Simulation summary

| crystal | space group | system | method | result | expt. |
|---|---|---|---|---|---|
| ordered PbS0.5Se0.5(11-20) | P3m1 | 7.6 Å thin film | SCAN | ionization potential 4.76 eV | - |
| Li2MgMn3O8 | R-3m | - | PBEsol | unit cell dimension a 5.705 angstrom; length of lattice vector c 14.51 angstrom | - |
| MgBaGe | - | film with its surfaces parallel to the (100) planes, ca. 12 Å thick, outermost magnesium exchanged for indium | r2SCAN | WF 3.23 eV | - |
| ω-zirconium(0001) | - | 11.5 Å thin film | r2SCAN | WF 3.29 eV | Zr (P63/mmc): work function 4 eV (approximate mid-value of reported values) |